DFT results

r2SCAN meta-GGA gives TiMnPd₆ [P4/mmm] a cell volume per atom of 15 Å³/atom.

r2SCAN meta-GGA predicts that Rh2Pt9Zn [P4/mmm] has an average QTAIM charge of Rh of 0.28 e, an average QTAIM charge of Pt of -0.15 e and an average QTAIM charge of Zn of 0.81 e.

r2SCAN meta-GGA predicts that K₂SrCu₃F₁₂ [R3̄m] has an abs(CQ) for Sr of 63.3 MHz, a max. NQR freq. (Sr) of 10.5 MHz, an electric field gradient Vzz at Cu of -7.04 ×10²¹ V/m², a Cu quadrupolar asymmetry parameter ηQ of 0.02, an abs(CQ) for Cu of 37.4 MHz and a max. NQR freq. (Cu) of 18.7 MHz.

r2SCAN meta-GGA predicts that WPd₂ [Immm] has a bulk modulus of 262 GPa.